DFT results

[r2SCAN] Al7AsP2Sb4 in R3m, #160, Si replacing Sb (Si_Sb) (site 1 of 4), on 1 of 16 sublattice sites: lattice constant a = 4.152 Å, lattice constant c = 71.84 Å, mean distance from the doped site to its 4 nearest neighbours = 2.431 Å, change in volume per atom = -1.065 %